DFT results

HSE06+D3 predicts that As2S2Se [R3m, No. 160] (-1% biaxial strain in the (0001) plane) has a V/N of 20.8 Å3/atom.
DFT-HSE06 predicts that K3Rb2AuO2Te [P-4m2, No. 115] has a V/N of 31.9 Å3/atom.
MACE-MPA-0 (machine-learned potential) gives Mn2FePtNi2 [P4mm, No. 99] a V/N of 13.1 Å3/atom.
r2SCANh predicts that RaNiCl6 [R-3m, No. 166] has a V/N of 25.1 Å3/atom.
HISS gives MnCoPd2Ni2 [P2/m, No. 10] (-0.75% uniaxial strain along [010]) (remark: doubtful: the cell isn't fully relaxed) a V/N of 13.8 Å3/atom.
mBEEF predicts that NiNb [Pm-3m] has a V/N of 14.1 Å3/atom.
DFT-r2SCAN gives wurtzite GaSb [P63mc] a V/N of 28.8 Å3/atom.
HSEsol predicts that SrCuMnGe2 [I-4m2, No. 119] has a V/N of 19.3 Å3/atom.
PET-OMat-S (machine-learned potential) predicts that In3Al2Sb3As2 [Cm, No. 8] has a V/N of 30.8 Å3/atom.
DFT-PBEsol gives Rh2NiCuAl6 [Amm2, No. 38] a V/N of 13.4 Å3/atom.
DFT-r2SCAN predicts that GaB3N3P [Amm2, No. 38] has a V/N of 12.9 Å3/atom.
DFT-PBEsol predicts that Lu3PBi2 [P-3m1, No. 164] (-0.75% biaxial strain in the (0001) plane) has a V/N of 25.4 Å3/atom.